Simulation summary

crystal & space group & system & functional & result \\
\hline
AlTiGeN & P-6m2 & -2% equibiaxial strain in (0001) & rev-vdW-DF2 & lattice parameter a 3.007 Å; unit-cell edge length c 16.27 Å; density 4.208 g/cm³; nearest-neighbor distance averaged over all atoms 2.365 Å; shortest Al–X distance (X in the first shell) 2.791 Å; d_max from Al to its first coordination shell 3.007 Å \\
ordered In₀.₈₇₅Ga₀.₁₂₅ & Cmmm & -0.75% uniaxial strain parallel to [100] & DFT-PBE & lattice parameter a 6.422 Å; b lattice parameter 9.765 Å; unit-cell edge length c 6.723 Å; density 6.880 g/cm³; nearest-neighbor distance averaged over all atoms 3.211 Å; shortest In–X distance (X in the first shell) 3.211 Å \\